Computed values

ZnGaNO [Pmc21], on the lattice of ZnAlNO; HSE06; theoretical band gap 2.94 eV
ordered Ga2.5Al1.5N3As [P3m1, no. 156]; HSE06; theoretical band gap 0.00 eV
Y2PtAu [Amm2, no. 38]; HSE06; theoretical band gap 0.00 eV
FeIr3 [P4/mmm, no. 123], +1.5% biaxial strain in the (001) plane; PBEsol+SOC; theoretical band gap 0.00 eV
SnPtS2Se2 [P-3m1], +2% biaxial strain in the (0001) plane, other dimensions held; HSE06+D3(BJ); theoretical band gap 0.50 eV
Hf4TaW3Si4 [I-42m, no. 121], -2.25% biaxial strain in the (001) plane, other dimensions held; mTASK; theoretical band gap 0.00 eV
ScAl4Sb4P [I-4, no. 82]; HSE06; theoretical band gap 1.91 eV
BaPdLiIn [R3m, no. 160]; r2SCAN+SOC; theoretical band gap 0.00 eV
Ge3Se4O2 [P1, no. 1], +2.4% biaxial strain in the (010) plane; DD-r2SCANH; theoretical band gap 2.46 eV
Cu2AgB [R3m], on the lattice of Pd2AgB; HSE06; theoretical band gap 0.00 eV
IrIn6 [P4/mmm, no. 123], +3% biaxial strain in the (110) plane; LDA; theoretical band gap 0.00 eV
SrPb5Te6 [C2/m, no. 12]; HSE06; theoretical band gap 1.57 eV
HfTiTaSn [P4mm]; HSE06; theoretical band gap 0.00 eV
Zn2SiTe4 [I-42m]; BLYP+U; theoretical band gap 1.39 eV
BaSn2S3 [P-3m1, no. 164]; HSE06; theoretical band gap 1.06 eV
BaPt3Cu2 [P6/mmm]; HSE12s+SOC; theoretical band gap 0.00 eV